First-principles data

SevenNet-0 (machine-learned potential) predicts that KAlTi2O6 (space group Pmm2, #25) (remark: doubtful: it relaxed to a cell whose proportions differ from the given one's by over 8%; without LO-TO splitting) has a highest optical phonon frequency at Γ of 916 cm-1.

revPBE gives Ge2SSe3 (space group C2, #5) (+1% equibiaxial strain in (100)) an energy relative to the unstrained structure of -0.022 meV per atom and an average in-plane normal stress (+ tensile, − compressive) of 0.147 GPa.